Formula  Symmetry  Case  Theory  Remark  Net magnetic moment [μB/atom]
FeCuN  #129  -  BEEF-vdW  -  0.7
Co3Ge2  #166  -  DFT (PBEsol)  -  0.2
NiPt2Fe  #123  -  DFT (PBEsol)  -  1.2
NaRuF6  #148  +1% isotropic strain within the (0001) plane  DFT (LDA)  -  0.4
CoRh3O8  #166  -  HSE06+D3(BJ)  -  0.3
TiCuAl  #74  -  DFT (PBEsol)  -  0.3
TaPdNi2Ge2  #99  -  rMS-RPBEl  -  0.1
YCuMnGe2  #119  -0.75% [110] uniaxial strain  hybrid DFT (HSE06)  -  0.8
Sc3Co2Ga  #123  -2.4% [001] uniaxial strain  optB86b-vdW  -  0.1
Na3MnH6  #148  -3.6% (11-20) biaxial strain, out-of-plane dimension fixed  HSEsol  -  0.2
CrAlS3  #36  -  HLE17  -  0.6
Pd4Ni  I4/mmm  -2% uniaxial strain along [110]  DFT (LDA)  -  0.4
Cd3Nd  Fm-3m  -  hybrid DFT (HSE06)  not the ground state; doubtful: the run may have ended in a false, metastable or unconverged electronic or spin state  1.0
MnRh2Al3  #123  same cell size and shape as MnCo2Al3  hybrid DFT (HSE06)  -  0.5
MnPd2PtO6  #65  -0.75% isotropic strain within the (001) plane  TASK  -  0.5
Eu2O2S  P-3m1  -  DFT (PBEsol)  -  2.4
Tl2MnCl5Br  #107  same cell size and shape as Cs2MnCl5Br  r2SCAN+rVV10  -  0.3
RuFeO3  #38  -  PBEsol+SOC  not the ground state  0.7
FrFeF6  #166  -  HSE03  -  0.4
MnPtS4  P-1  -  rVV10  -  0.0
ScMn2Si2  I4/mmm  -  LDA+U  -  0.6
TiAgAu  I4mm  on the lattice of TiPtAu  DFT (LDA)  -  0.0
MnFe2Al3  #123  -  hybrid DFT (HSE06)  doubtful: the cells may be in different spin or electronic states, so their differences needn't come from the stated change  0.7
YCo2Ag  #123  same cell size and shape as ScCo2Ag  DFT (r2SCAN)  -  0.4
wolframite nickel tungstate  -  -  DFT (LDA)  not the ground state  0.3
ZrCrAu8  #83  same cell size and shape as ZrTiAu8  r2SCAN+rVV10  -  0.4
YMn2Hg  #160  -  AM05  doubtful: a missing or small moment may come from starting with too little spin, or none  0.0
NdHI2  #194  -  r2SCAN+D3(BJ)  -  0.8
V3Ge2Sn  #156  -  mBEEF  doubtful  0.6
VPb2Br6  C2/m  on the lattice of VPb2I6  DFT (r2SCAN)  -  0.3
FePd2Cu  #123  -0.75% [001] uniaxial strain  DFT (PBEsol)  -  0.9
Co3NCl2I  Pm  -  PBEsol+SOC  -  0.5